Calculated properties

cyclo[C(C(C)(CH3))CCC(CH)CHCH] adsorbed on Ru(0001)
functional: rev-vdW-DF2
shortest bond from adsorbate C to surface Ru: 1.93 Å
longest C-C bond length within the adsorbate: 1.50 Å